Simulation summary

HSE06 run on MgSn2Te4 (space group C2/m) finished: calculated band-gap energy = 0.2 eV
HSE06 run on monoclinic Ta2CrBa3O9 (space group C2/m) finished: calculated band-gap energy = 2.3 eV